Calculated properties

When CaLa₂Te₃ in P3̄m1 (under +3.6% shear between [0001] and [11̄00]) is calculated with HSE06 hybrid DFT, the calculated Eg is 0.00 eV.
We ran r2SCAN meta-GGA on Hf₃TaPd₂ in P4mm and found that its average volume per atom is 18.8 Å^3/atom.
We ran DFT (PBEsol) on SrMgHfPt₂ in I4̄m2 (remark: without LO-TO splitting) and found that its highest Γ-point phonon frequency is 297 cm^-1.
We ran r2SCAN meta-GGA on LiN3 in R-3m (remark: doubtful) and found that its hole effective mass mh* harmonically averaged over directions is 2.016 mₑ.